First-principles data

Within r²SCAN+rVV10, initially bare amorphous HfO2, after replacing 7.5 O per nm² by 2 F each (1.20 nm² cell) (remark: a rebuilt layer, which a real surface needn't reach; one patch of a glass that a learned potential made; the slab may be too thin) is found to have a mean Bader charge (added F bonded to 2 Hf) of -0.75 e and a mean F-Hf bond length (added F bonded to 2 Hf) of 2.093 Å.
dissociative electron attachment to gas-phase GeCl$_{4}$(NH$_{3}$) producing GeCl$_{4}$⁻ and NH$_{3}$ was studied in r²SCAN-D4//ωB97X-D3(BJ) (remark: not checked against measurements), where its thermochemical threshold energy at 0 K equals -1.90 eV.
Within PBEsol ΔSCF on r²SCAN+rVV10 geometries, an F atom (bonded to 3 Ru of the surface) of reacted NF3 (split into FN (on Ru) and 2 × F (on Ru)) on Ru(0001) slab with an ordered (2×2) overlayer of O adatoms in threefold hcp positions (¼ monolayer) (adsorption density 0.99 nm⁻²) (remark: its lab check passed, but had no case like this; other products may be lower) is found to have a core-level F 1s binding energy (from the Fermi level, calibrated to one measured line) of 683.19 eV.
Within PBE0-D3(BJ), gaseous Ta(vinyl)Cl4 is found to have a Ta-C distance (centre to ligand) of 2.118 Å, a shortest Ta-Cl distance (centre to ligand) of 2.276 Å, a longest Ta-Cl distance (centre to ligand) of 2.313 Å, an intrinsic atomic orbital charge on the central Ta of 1.34 e and a Bader charge on the central Ta of 2.54 e.
Within HSE06 on r²SCAN geometries, an In atom (bonded to 5 O at 2.04 to 2.26 Å) in amorphous InGaZnO4 of low density (5.24 g/cm³) (defect-free, quenched sample 5) (remark: such values missed their lab check, which had only other elements; a learned potential made the glass) is found to have a quadrupole coupling C_Q of ¹¹⁵In of 282 MHz.
gaseous n-C3F7I⁻ (doublet, anion of: heptafluoro-1-iodopropane) was studied in ωB97X-D3(BJ), where its highest Hirshfeld spin population on one F atom equals 0.05, its lowest Hirshfeld spin population on one C atom equals 0.02, its highest Hirshfeld spin population on one C atom equals 0.45 and its Hirshfeld spin population on the I atom equals 0.37.
zinc blende Al0.75Sc0.25N with Zn on 12.5% of the cation sites and compensating vacancies on 4.17% of the N sites (stress-free, one quasi-random Al30Sc12Zn6N46 cell) was studied in HSE06 on r²SCAN+rVV10 geometries (remark: not checked against measurements), where its energy relative to the wurtzite phase equals 77.4 meV per formula unit.
Within PBEsol (partly with r²SCAN force constants) + T-matrix, Fe$_{\mathrm{Si}}$ in 4H-SiC [P6$_{3}$mc, No. 186] (4H phase, neutral defect on the Si h site) (remark: not checked against measurements; from a small supercell, whose images affect the defect strongly) is found to have a resonant phonon-scattering frequency of 6.5 THz.
Within r²SCAN+rVV10, near-interfacial V_O in an amorphous HfO$_{2}$/SiO$_{2}$ bilayer, both layers amorphous (1.5 Å into the amorphous SiO2 from interface 1, total charge 0, reaction: the O vacancy + H2 → 2 H on its cations) (remark: one path at one site in one model; the H2 is bound to the site; not checked against measurements) is found to have an energy of the initial state relative to the neutral site alone and H2 in the gas of -0.07 eV, an energy of the transition state relative to the neutral site alone and H2 in the gas of 0.06 eV and an energy of the final state relative to the neutral site alone and H2 in the gas of -0.75 eV.
The reaction O-H* + MoOF4 → O-MoF4(OH)* on monoclinic ZrO$_{2}$($\bar{1}$11), hydroxylated (4.5 bridging OH per nm²) (in-plane cell area 1.33 nm², pressure of the gas 10 Pa) was studied in transition-state theory on HSE06-D3(BJ)//r²SCAN+rVV10 (remark: r2SCAN+rVV10 missed its lab check on sticking probabilities; includes a rearrangement of the surface; other bonds change too; the product can fall back, so it assumes a further step that takes 1 s; with estimated vibrations), where its log10 of the net rate per site in s⁻¹, ignoring competing reactions (150 °C) equals -6.7, its log10 of the net rate per site in s⁻¹, ignoring competing reactions (250 °C) equals -4.2, its log10 of the net rate per site in s⁻¹, ignoring competing reactions (350 °C) equals -3.6 and its log10 of the net rate per site in s⁻¹, ignoring competing reactions (450 °C) equals -3.1.
A surface Rh atom (bonded to 9 Rh, and to F of the adsorbate; level with the adsorbate-free surface's top heavy atom; one of 2 alike) beside intact adsorbed TaF5 on Rh(111) (clean surface) (adsorption density 1.01 nm⁻²) was studied in r²SCAN+rVV10, where its shortest bond length Rh-Rh equals 2.65 Å, its longest bond length Rh-Rh equals 2.73 Å and its bond length Rh-F (to the adsorbate) equals 2.19 Å.
rock-salt LuS [Fm$\bar{3}$m, No. 225] (geometry optimized at the r²SCAN level) was studied in HSE06, where its ballistic conductance per area (across the (001) plane) equals 0.739 ×10¹⁵ S/m², its ballistic conductance per area (across the (110) plane) equals 0.810 ×10¹⁵ S/m² and its ballistic conductance per area (across the (111) plane) equals 0.835 ×10¹⁵ S/m².